First-principles data

compound, space group, functional, RPA contraction [%]
half-Heusler MgPdSb, F-43m, derived from our DFT code (r2SCAN) and from the RPA on the volume (on r2SCAN's orbitals), 1.6
L11 PdAg, -, derived from our DFT code (r2SCAN) and from the RPA on the volume (on r2SCAN's orbitals), 0.5
RbSbF6, R-3, derived from our DFT code (r2SCAN) and from the RPA on the volume (on r2SCAN's orbitals), 1.4
LiAgO, I4/mmm, derived from our DFT code (r2SCAN) and from the RPA on the volume (on r2SCAN's orbitals), -0.2
BeTe, F-43m, derived from our DFT code (r2SCAN) and from the RPA on the volume (on r2SCAN's orbitals), 1.5
LiBaSb, P63/mmc, derived from our DFT code (r2SCAN) and from the RPA on the volume (on r2SCAN's orbitals), 3.1
ZnGa3Sb4, I-42m, derived from our DFT code (r2SCAN) and from the RPA on the volume (on r2SCAN's orbitals), 2.0
Li3BN2, P42/mnm, derived from our DFT code (r2SCAN) and from the RPA on the volume (on r2SCAN's orbitals), 0.2
LiMgNiIn, F-43m, derived from ABINIT (r2SCAN) and from the RPA on the volume (on r2SCAN's orbitals), -0.6
ordered Mg0.5Hg0.5Te, I-42d, derived from our DFT code (r2SCAN) and from the RPA on the volume (on r2SCAN's orbitals), 1.9